| formula | space group | theory | remark | result |
|---|---|---|---|---|
| Tm2GeS | I41/amd | DFT (r2SCAN) | 4f moments left out | net moment 0.0 μB per atom |
| trigonal KGd(CO₃)₂ | P3m1 | DFT (r2SCAN) | - | net moment 0.0 μB per atom |
| Ba3Sn2O7 | I4/mmm | hybrid DFT (HSE06) | - | calculated least direct gap 3.86 eV; calculated band gap with spin-orbit coupling 3.53 eV |
| monoclinic Sc₄ZrV₂₃Ge₂₄ | C2 | DFT (r2SCAN) | - | bulk modulus 141 GPa |